First-principles data

Vanadium at the Al position in cubic ordered AlSb<sub>0.75</sub>As<sub>0.25</sub> (space group P-43m) (ordered alloy) was studied in DD-RSH-CAM (remark: spin-orbit coupling matters here, and is left out; less sure for a partly filled d or f shell; this method missed its lab check), where its transition level above valence band (0/-1) equals 0.65 eV and its transition level below conduction band (0/-1) equals 0.82 eV.
Vanadium at the Ga position in beta-gallium(III) oxide (space group C2/m) (6-fold O-coordinated Ga site, mean distance 2.00 Å, total magnetic moment 1 μB for q = +1 and 2 μB for q = 0) was studied in r²SCAN (remark: the host also self-traps holes; such energies were too low in their lab check), where its vertical emission energy if radiative (hole capture at charge 0) equals 1.00 eV and its vertical photoionization energy (hole release from charge +1) equals 2.78 eV.
Mg at the Si position paired with F at the O position in quartz (silicon dioxide) (space group P3<sub>2</sub>21) (spin magnetic moments of 1 and 0 μB in charge states +2 and +1, respectively) was studied in r²SCAN (remark: it has rearranged away from the named sites; the spin is unsure; one charge would lose its carrier to a band; such barriers missed their lab check, and real ones can be far lower), where its classical capture barrier from the configuration-coordinate curves (hole capture at charge +1) equals 0.45 eV.
hexagonal 2H-MoSe<sub>2</sub> (P63/mmc) with Se sites 1% occupied by Br (3.2×10²⁰ dopants/cm³) (non-SOC calculation, bulk layered phase, ordered array of charge-neutral dopants, undoped lattice constants from r2SCAN+rVV10) was studied in TASK on r2SCAN+rVV10 geometries (remark: not checked against measurements; its carriers are neither clearly free nor bound), where its shift of the valence band edge on doping (aligned at the host's cores) equals -0.011 eV, its spectral weight kept by the valence band edge equals 99 %, its share of the valence band edge on Br equals 0.1 % and its spin splitting of the valence band edge (minority minus majority) equals 0.018 eV.
N penetration into stepped Ir(211) (7 N adatoms per cell (9.6 per nm²), the least tightly bound one going from its lowest-energy adsorbed state to its lowest-energy absorbed state up to 2.15 Å deep, the rest staying on the surface) was studied in BEEF-vdW + harmonic transition-state theory on rescaled rev-vdW-DF2 geometries and vibrations (remark: not checked against measurements; metastable, as a structure with two adatoms bonded lies lower), where its log10 of the rate constant in s⁻¹ (200 °C) equals -3.2, its log10 of the rate constant in s⁻¹ (300 °C) equals -0.3 and its log10 of the rate constant in s⁻¹ (400 °C) equals 1.6.
Within r2SCAN molecular dynamics, one impact of a neutral 25 eV Ne atom on bare Mo(110) (incident along the normal, aimed at a point 0.1 Å from the highest Mo atom, on a line that passes 0.10 Å from Mo at the top and 1.47 Å from Mo 2.1 Å below the top, slab at 0 K, at the moment of the greatest force on the projectile) (remark: one trajectory, not a mean) is found to have a force on the projectile of 88.1 eV/Å, a distance from the projectile to the nearest Mo atom of 1.30 Å, a depth of the projectile (below the host's highest atom, negative above it) of -1.25 Å and a kinetic energy of the projectile of 1.38 eV.
Ge on Y's site next to interstitial O in cubic Y2O3 (space group Ia-3) (in its lowest form at each charge) was studied in HSE (remark: the supercell may bias an open shell's anisotropy; not checked against measurements), where its lowest principal value of the elastic dipole (positive if it expands the crystal) (charge +2, Fermi level at the valence band top) equals -5.2 eV, its middle principal value of the elastic dipole (positive if it expands the crystal) (charge +2, Fermi level at the valence band top) equals -4.1 eV and its highest principal value of the elastic dipole (positive if it expands the crystal) (charge +2, Fermi level at the valence band top) equals 2.3 eV.
Ti at the Al position in normal spinel magnesium aluminum oxide was studied in r²SCAN, where its distance from the Ti atom to its nearest neighbour, O (charge -1) equals 2.12 Å and its displacement of the Ti atom from the lattice site (charge -1) equals 0.00 Å.
Within r²SCAN, a Mg vacancy paired with B at the Mg position in MgO (magnesia) (q = -1) is found to have a Bader charge of O (mean over 2 atoms 1.3 Å from the defect's centre) of -1.65 e, a Bader charge of O (one atom 2.0 Å from the defect's centre) of -1.67 e, a Bader charge of Mg (mean over 2 atoms 2.6 Å from the defect's centre) of 1.66 e, a Bader charge of O (mean over 2 atoms 2.7 Å from the defect's centre) of -1.64 e, a Bader charge of O (one atom 2.9 Å from the defect's centre) of -1.64 e and a Bader charge of O (mean over 2 atoms 3.3 Å from the defect's centre) of -1.64 e.
Within DD-PBE0 on HSE06 geometries, Zn on Ga's site next to a vacancy of O in InGaZnO4 (space group P2/m) (Ga and Zn ordered in rows, charge 0, spin 1/2, on the O site with 2 Ga and 2 Zn at a mean 1.99 Å, about Cs symmetry, nucleus: In with 6 O at 2.16 to 2.21 Å, 4.86 Å from the atom with the most spin, mean of 2 alike) (remark: this charge is never the stable one) is found to have a quadrupole coupling eQVzz/h of ¹¹⁵In of 153 MHz and a net spin on the atom (in its Voronoi cell) of 0.002 electrons.
outward diffusion of nitrogen at the Si/Ti-terminated C54-TiSi<sub>2</sub>(131) surface (axes a < b < c, the most weakly bound atom of an adsorbed layer of 9.5 N atoms/nm² (7 per cell), with the others left on the surface, from its most stable site up to 2.15 Å deep to that on the surface) was studied in RPBE on rescaled rev-vdW-DF2 geometries (remark: not checked against measurements; the layer reconstructs the surface, and other reconstructions may be lower; a lower route may have been missed), where its overall barrier (without zero-point energy) equals 2.04 eV.
An O atom (bonded to 2 Ga and 1 Zn; to 2 Ga and 2 Zn without the defect; 2.56 Å from the defect) at an O vacancy (charge 0; the missing O was bonded to 3 Ga; nearest metals Ga at 1.4 Å, Ga at 1.5 Å, Ga at 2.8 Å, Ga at 3.4 Å and Ga at 3.6 Å) in amorphous Ga-Zn-O with Ga:Zn = 2:1 was studied in r²SCAN (remark: such values missed their lab check; a learned potential made the glass; includes a lasting rearrangement of the glass), where its quadrupole coupling C_Q of ¹⁷O equals 3.31 MHz and its field-gradient asymmetry η equals 0.57.